Computed values

[LAK] L12 zirconium trialuminide, r2SCAN structure: ballistic conductance per area (across the (001) plane) = 0.767 ×10¹⁵ S/m², ballistic conductance per area (across the (110) plane) = 0.764 ×10¹⁵ S/m², ballistic conductance per area (across the (111) plane) = 0.756 ×10¹⁵ S/m²
[HSE06] sapphire (aluminum oxide), Al-site Be (Be_Al), with the pure elements as reservoirs (remark: not checked against measurements): formation energy with Fermi level in mid gap = 1.81 eV, most stable charge with Fermi level in mid gap = -1 e, formation energy with Fermi level at valence band top (charge +1) = 3.85 eV, formation energy with Fermi level at valence band top (charge 0) = 4.66 eV, formation energy with Fermi level at valence band top (charge -1) = 5.86 eV
[r2SCAN + Landauer transport] (32-52) twin boundary in hexagonal close-packed ruthenium (remark: this method missed its lab check): specific resistance = 0.733 fΩ m², mean electron reflection probability = 53.0 %, Landauer conductance per area = 0.7227 ×10¹⁵ S/m²
[RPBE//r2SCAN+rVV10] ZnF2(110), reaction Zn* + CO(g) → Zn(CO)* at a top Zn atom (originally bonded to 5 F), 1.65 nm² cell (remark: not checked against measurements): reaction energy of the ligand's uptake = -0.16 eV
[r2SCAN+rVV10//rev-vdW-DF2] the reaction AlH(Cp)* → AlH* + (Cp)* on Al/Rh-terminated RhAl(110) (remark: this method puts whole depositions too far uphill): reaction energy (each species adsorbed separately) = 0.17 eV
[r2SCAN+rVV10] dual cation-doped m-HfO2 (P21/c) with Al on 6.25% and Ti on 3.12% of cation sites and charge-compensating vacancies on 1.56% of O sites, stress-free, one quasi-random Hf29Al2TiO63 cell: monoclinic angle = 99.3 degrees, volume per cation site = 33.96 Å³
[r2SCAN on HSE06 geometries] m-zirconium dioxide, O self-interstitial (O_i), charge -1, spin 1/2, about C1 symmetry, nucleus: O with 3 Zr at 2.06 to 2.12 Å, 4.46 Å from the atom with the most spin (remark: this charge is never the stable one): quadrupole coupling eQVzz/h of ¹⁷O = -0.64 MHz, net spin on the atom (in its Voronoi cell) = 0.021 electrons
[rev-vdW-DF2//r2SCAN+rVV10] Mo(110) (clean surface), reaction [C4H10N]* + MoCl5 → Cl* + [C4H10N]MoCl4* at a full inhibitor layer of butylamine (bound by BuNH2 → C4H10N* + ½ H2; 5.9 per nm²), less one molecule per cell,, 1.54 nm² cell (remark: not checked against measurements; the top may be a constrained point on the way into the layer): transition-state energy (relative to the separated reactants) = -0.95 eV
[CCSD(T)//ωB97X-D3(BJ)] gaseous Nb(NH2)2, name: diamidoniobium (remark: not checked against measurements): vertical ionization energy = 6.86 eV, adiabatic ionization energy = 6.37 eV
[r2SCAN+rVV10] tetragonal P4mm PbTiO3(001) ferroelectric capacitor with Pt(001) electrodes under short-circuit boundary conditions, 17 cation planes thick, ending in TiO2, fcc Pt strained to fit the film, abrupt single-domain model, with Hf in place of all the outermost cations at its top interface, polarized toward the top interface, planes counted from the interface that the polarization points away from (remark: not checked against measurements): mean cation Bader charge in cation plane 13 = 2.28 e, mean cation Bader charge in cation plane 14 = 1.42 e, mean cation Bader charge in cation plane 15 = 2.28 e, mean cation Bader charge in cation plane 16 = 1.44 e, mean cation Bader charge in cation plane 17 = 2.48 e
[r2SCAN+rVV10] MgO with the sodium chloride structure, (111) film clamped to the lattice of VN, space group R-3m (remark: not checked against measurements): strain energy relative to the stress-free cell = 25.0 meV per formula unit, mean in-plane stress (positive if tensile) = -10.3 GPa, imposed biaxial strain (positive if tensile) = -2.19 %
[r2SCAN-D4//ωB97X-D3(BJ)] the gas-phase ion-pair formation e⁻ + NbO → Nb⁺ + O⁻ + e⁻ (remark: not checked against measurements; an atom's spin-orbit lowering may be too small): thermochemical threshold energy at 0 K = 13.11 eV
[r2SCAN+rVV10//rev-vdW-DF2] layer of adsorbed PF3 on Mo/Si-terminated tetragonal MoSi2(110), 1.25 nm² cell (remark: not checked against measurements): mean adsorption energy per adsorbate (negative if bound) (5.6 per nm²) = -2.13 eV
[HSE06] wurtzite GaN in P63mc, Fe on Ga's site next to interstitial H, charge +1, spin 5/2, about C3v symmetry, nucleus: Ga with 4 N at 1.93 to 2.08 Å, 4.29 Å from the atom with the most spin: quadrupole coupling eQVzz/h of ⁶⁹Ga = 31.1 MHz, field-gradient asymmetry η = 0.00, net spin on the atom (in its Voronoi cell) = 0.019 electrons, net s spin on the atom (in its PAW sphere) = 0.004 electrons, net p spin on the atom (in its PAW sphere) = 0.014 electrons, net d spin on the atom (in its PAW sphere) = 0.003 electrons
[ωB97M-V/SMD//B3LYP-D4 with no outer waters] aqueous [Cd(C6H4O2)(H2O)3], distorted square pyramidal, singlet, ligand bound by 2 phenolic O; ligand, in any protonation state: catecholate: HOMO energy = -7.024 eV, LUMO energy (may be a diffuse state) = 0.439 eV, continuum solvation energy = -228.8 kJ/mol, dipole moment = 17.59 D
[r2SCAN+rVV10//rev-vdW-DF2] Zn(C2H5)F* → ZnF* + C2H5* on W(110) (remark: the same calculation in rev-vdW-DF2 missed its lab check; an adsorbate has partly split; no saddle, as the path falls straight to the products; further bonds break past the saddle; the top lies below the separated reactants or products): energy of the proposed path's top above the adsorbed reactant = -0.08 eV